Simulation summary

Compound & Case & Functional & Result \\
\hline
first transition state in the aqueous cleavage of the Si-O bond of Si(OH)3-OH by HF & no further explicit waters, etchant at 1 mol/L, associative path; at this point: Si-F forms and H transfer & B3LYP-D4/C-PCM & Si–O distance to the leaving group 1.757 angstrom; magnitude of the imaginary vibrational frequency 339 cm⁻¹; incipient Si–F bond length 2.242 angstrom; angle θ between the incipient bond and the bond to the leaving group (LG) 68 deg \\
second intermediate in the aqueous cleavage of the Si-O bond of SiF3-OSi(OH)3 (a cluster model of SiO2) by HF with H3PO4 & 3 further explicit waters, etchant at 1 mol/L, its parts already together, associative path; at this point: adduct & B3LYP-D4/C-PCM & Si–O distance to the leaving group 1.717 angstrom \\
fourth transition state in the aqueous cleavage of the Si-O bond of Si(OH)3-OSiH3 (a cluster model of SiO2) by HF with acetic acid & 3 further explicit waters, etchant at 1 mol/L, its parts already together, associative path; at this point: Si-O breaks & B3LYP-D4/C-PCM & Si–O distance to the leaving group 2.297 angstrom; magnitude of the imaginary vibrational frequency 122 cm⁻¹ \\
first transition state in the aqueous cleavage of the Si-O bond of Si(CH3)2-O in the ring Si(CH3)2O(SiH2O)2 (a cluster model of a low-k organosilicate) by F⁻ & 3 further explicit waters, etchant at 1 mol/L, associative path; at this point: Si-F forms & B3LYP-D4/C-PCM & Si–O distance to the leaving group 1.681 angstrom; magnitude of the imaginary vibrational frequency 96 cm⁻¹; incipient Si–F bond length 2.142 angstrom; angle θ between the incipient bond and the bond to the leaving group (LG) 81 deg \\
INT2 for Si–O bond cleavage in Si(OH)F₂-OSiH₃ (SiO₂ cluster model) by aqueous NH₂O⁻ & 3 further explicit waters, etchant at 1 mol/L, associative path; at this point: adduct & B3LYP-D4/C-PCM & Si–O distance to the leaving group 1.763 angstrom \\
aqueous C8H24O4Si4 (SMILES C[Si]1(C)O[Si](C)(C)O[Si:1](C)(C)[O:2][Si](C)(C)O1, between its mapped atoms) & before any attack & B3LYP-D4/C-PCM & Si–O distance to the leaving group 1.652 angstrom \\
intermediate in the aqueous cleavage of the Si-O bond of Si(CH3)3-OSi(OH)3 (a cluster model of a silylated oxide or low-k film) by acetic acid & 3 further explicit waters, etchant at 1 mol/L, associative path; at this point: adduct & B3LYP-D4/C-PCM & Si–O distance to the leaving group 1.933 angstrom \\
second transition state in the aqueous cleavage of the Si-O bond of SiF2-O in the ring SiF2O(SiH2O)4 (a cluster model of SiO2) by HF & 3 further explicit waters, etchant at 1 mol/L, associative path; at this point: Si-O breaks and H transfer & B3LYP-D4/C-PCM & Si–O distance to the leaving group 2.267 angstrom; magnitude of the imaginary vibrational frequency 133 cm⁻¹ \\
intermediate state in Si-O bond cleavage by OH⁻(aq) in SiO₂ represented by the cluster Si(OH)₂F-OSi(OH)₃ & 3 further explicit waters, etchant at 1 mol/L, associative path; at this point: adduct & B3LYP-D4/C-PCM & Si–O distance to the leaving group 1.717 angstrom \\
2nd intermediate of Si-O scission in SiO₂ wet etching (etchant HF, water solvent, cluster model Si(OH)F₂-OSi(OH)₃) & 3 further explicit waters, etchant at 1 mol/L, associative path; at this point: adduct & B3LYP-D4/C-PCM & Si–O distance to the leaving group 1.861 angstrom \\
first transition state in the aqueous cleavage of the Si-O bond of Si(NH2)3-OSiH3 (a cluster model of silicon oxynitride) by water & 3 further explicit waters, in pure water, associative path; at this point: Si-O forms and H transfer & B3LYP-D4/C-PCM & Si–O distance to the leaving group 1.718 angstrom; magnitude of the imaginary vibrational frequency 501 cm⁻¹; incipient Si–O bond length 2.023 angstrom; angle θ between the incipient bond and the bond to the leaving group (LG) 177 deg \\
fourth transition state in the aqueous cleavage of the Si-O bond of Si(OSiH3)2(OH)-OSiH3 (a cluster model of SiO2) by HF with HCl & 3 further explicit waters, etchant at 1 mol/L, its parts already together, associative path; at this point: Si-O breaks & B3LYP-D4/C-PCM & Si–O distance to the leaving group 2.238 angstrom; magnitude of the imaginary vibrational frequency 122 cm⁻¹ \\
the third transition state in the aqueous cleavage of the Si-O bond of Si(OSi(OH)3)2F-OSi(OH)3 (a cluster model of SiO2) by water & 3 further explicit waters, in pure water, associative path; at this point: H transfer & B3LYP-D4/C-PCM & Si–O distance to the leaving group 1.862 angstrom; magnitude of the imaginary vibrational frequency 636 cm⁻¹ \\
first intermediate in the aqueous cleavage of the Si-O bond of SiF3-OSiH3 (a cluster model of SiO2) by HF with H3PO4 & 3 further explicit waters, etchant at 1 mol/L, its parts already together, associative path; at this point: adduct & B3LYP-D4/C-PCM & Si–O distance to the leaving group 1.664 angstrom \\
SiO₂ model cluster Si(OSiH₃)₂(OCH₃)-OSiH₃ at the first transition state of its silicon–oxygen bond cleavage by HF in aqueous medium & 3 further explicit waters, etchant at 1 mol/L, associative path; at this point: Si-F forms and H transfer & B3LYP-D4/C-PCM & Si–O distance to the leaving group 1.639 angstrom; magnitude of the imaginary vibrational frequency 193 cm⁻¹; incipient Si–F bond length 2.134 angstrom; angle θ between the incipient bond and the bond to the leaving group (LG) 82 deg \\
first intermediate in the aqueous cleavage of the Si-O bond of SiH(OSiH3)2-OSiH3 (a cluster model of hydrogen silsesquioxane) by HF & 3 further explicit waters, etchant at 1 mol/L, associative path; at this point: adduct & B3LYP-D4/C-PCM & Si–O distance to the leaving group 1.667 angstrom; d(Si–F) of the new bond 1.746 angstrom; ∠(new bond, bond to LG) 91 deg \\
the third transition state in the aqueous cleavage of the Si-O bond of Si(CH3)(OH)2-OSiH3 (a cluster model of a low-k organosilicate) by HF & 3 further explicit waters, etchant at 1 mol/L, associative path; at this point: Si-O breaks & B3LYP-D4/C-PCM & Si–O distance to the leaving group 2.328 angstrom; magnitude of the imaginary vibrational frequency 118 cm⁻¹ \\
the second transition state in the aqueous cleavage of the Si-O bond of Si(OSiH3)(OH)2-OSiH3 (a cluster model of SiO2) by water (helped by NH3) & 3 further explicit waters, etchant at 1 mol/L, associative path; at this point: Si-O breaks & B3LYP-D4/C-PCM & Si–O distance to the leaving group 2.341 angstrom; magnitude of the imaginary vibrational frequency 198 cm⁻¹ \\
the third transition state in the aqueous cleavage of the Si-O bond of Si(OSiH3)2(OCH3)-OSiH3 (a cluster model of SiO2) by HF with H3O⁺ & 3 further explicit waters, etchant at 1 mol/L, its parts already together, associative path; at this point: Si-O breaks & B3LYP-D4/C-PCM & Si–O distance to the leaving group 2.191 angstrom; magnitude of the imaginary vibrational frequency 86 cm⁻¹ \\
first intermediate in the aqueous cleavage of the Si-O bond of SiF3-OSiH3 (a cluster model of SiO2) by water (helped by ethylenediamine) & 3 further explicit waters, etchant at 1 mol/L, associative path; at this point: adduct & B3LYP-D4/C-PCM & Si–O distance to the leaving group 1.655 angstrom \\
transition-state structure for vapor-phase formation of NH₃ and Si(OSiH₃)₃(OCH₂CH₃) from CH₃CH₂OH and Si(NH₂)(OSiH₃)₃ & singlet path; second reactant: a molecular model of an amino group on oxide; surface modeled: silicon oxynitride & ωB97X-D3(BJ) & d(Si–O) of the forming bond 1.98 angstrom; Mayer bond order of the developing silicon–oxygen bond 0.63 \\
the second intermediate in the aqueous cleavage of the Si-O bond of Si(OH)3-OSi(OH)3 (a cluster model of SiO2) by H2O2 (keeping its O-O bond) & 3 further explicit waters, etchant at 1 mol/L, associative path; at this point: adduct & B3LYP-D4/C-PCM & Si–O distance to the leaving group 1.903 angstrom \\
the second intermediate in the aqueous cleavage of the Si-O bond of Si(OH)3-OH by HF with H3PO4 & 3 further explicit waters, etchant at 1 mol/L, its parts already together, associative path; at this point: adduct & B3LYP-D4/C-PCM & Si–O distance to the leaving group 1.872 angstrom; d(Si–F) of the new bond 1.694 angstrom; ∠(new bond, bond to LG) 179 deg \\
transition state in the aqueous cleavage of the Si-O bond of Si(CH3)2-O in the ring Si(CH3)2O(SiH2O)2 (a cluster model of a low-k organosilicate) by acid hydrolysis with H3O⁺ & 3 further explicit waters, etchant at 1 mol/L, direct path with no adduct; at this point: Si-O forms, Si-O breaks and 2 H transfers & B3LYP-D4/C-PCM & Si–O distance to the leaving group 1.902 angstrom; magnitude of the imaginary vibrational frequency 495 cm⁻¹; incipient Si–O bond length 2.127 angstrom; angle θ between the incipient bond and the bond to the leaving group (LG) 177 deg \\